First-principles data

Calculations on the (10-10) facet of InNi2Y (P6_3/mmc, no. 194) (7.5 Å thick film) with HSE12s yield a theoretical band gap of 0.0 eV.

Calculations on neutral antisite Al on the Ga sublattice (Al_Ga) in Al6Ga2Sr (P4/mmm, no. 123) (36 atoms per supercell) with HSE yield a mean density of states in a window of roughly ±0.4 eV centred on EF of 0.354 states/eV per atom.

Calculations on a 2D slab of Sb2S2Te (R3m, no. 160) (1 monolayer) with PBEsol+D3(BJ)-ATM yield an average electron effective mass of 0.13 m0.

With MACE-MPA-0+D3(BJ) (machine-learned potential), we obtain for the (110) facet of SnMgN2 (I-42d, no. 122) (5.1 Å thick film) a surface formation energy of 2.0 J m-2.

With HISS, we obtain for RhRuTe4 (P2_1/c, no. 14) a mean density of states in a window of roughly ±0.4 eV centred on EF of 0.427 states/eV per atom.

With r²SCAN, we obtain for a substitutional Ag impurity at the Ni site (Ag_Ni) (site 3 of 5) in Ni10LaSr (Pmmm, no. 47) (1-in-20 replacement) a mean density of states in a window of roughly ±0.4 eV centred on EF of 0.904 states/eV per atom, a spin polarization near the Fermi level of -59.31 %, a net spin magnetization integrated over the cell of 7.879 μ_B and a largest on-site spin moment of 0.559 μ_B.

Calculations on a substitutional Mn impurity at the Ir site (Mn_Ir) in Ir2MoTa (P4/mmm, no. 123) (1-in-16 replacement) with r²SCAN yield a substitution energy E_sub of 1.2 eV.

Calculations on Sc3AlSe4Te2 (C2) with rVV10 (remark: doubtful: it includes the strain energy of another functional's geometry) yield a formation energy referenced to the Immm phases of Sc2Se2Te and Al2Se2Te of 22.40 meV per atom.